DFT results

Within B3LYP-D4/C-PCM, the Si(NH2)F2-N(SiH3)2 cluster (model of silicon nitride) at the second transition state of aqueous Si-N cleavage by H3PO4 with H3O⁺ (3 further explicit waters, etchant at 1 mol/L, its parts already together, associative path; at this point: Si-O forms) is found to have a Si-N bond distance (bond to the leaving group) of 1.728 Å, an imaginary-mode frequency ν_i (magnitude) of 51 1/cm, a Si···O distance for the bond being formed of 2.891 Å and a bond angle between the attacking and departing groups of 179 degrees.
Within RPBE ΔSCF on r2SCAN+rVV10 geometries, a C atom (in C3H9Si; bonded to 3 H and Si) of the adsorbed product of the step SiHMe3 → SiMe3* + H* on pristine tantalum (110) substrate (coverage 0.81 per nm²) (remark: its lab check passed, but had no case like this; the product may have lower forms) is found to have a BE(C 1s) relative to the Fermi edge with single-line experimental calibration of 283.89 eV.
Within r2SCAN with semicore states, the amorphous form of In2O3 (defect-free) (remark: such values missed their lab check; a learned potential made the glass) is found to have a ¹⁷O ⟨abs(C_Q)⟩ (mean over 7 quenched cells) of 3.07 MHz, a site-averaged absolute NQCC (C_Q) of O-17, minimum among 7 quenched structures of 2.91 MHz, a highest per-sample mean magnitude of the ¹⁷O nuclear quadrupole coupling constant C_Q across 7 quenched samples of 3.30 MHz and a 1σ scatter of the mean quadrupole coupling constant magnitude C_Q of ¹⁷O over 7 quenched samples of 0.14 MHz.
Zn on Ga's site at the threading edge (a-type) dislocation in GaN (P63mc) (Burgers vector 1/3⟨11-20⟩, line along [0001], glide plane (1-100), core structure: 5/7 ring, one defect per 10.4 Å of line) was studied in HSE06 on r2SCAN geometries (remark: not checked against measurements), where its stable q (core site, E_F 51% of the way from VBM to CBM) equals 1 e, its thermodynamically stable defect charge state in bulk, E_F at 51% of the band gap above the VBM equals -1 e, its (+1/-1) transition level above the bulk valence band maximum for the defect at the dislocation core equals 2.03 eV and its ε(0/-1) − E_VBM in the bulk equals 0.27 eV.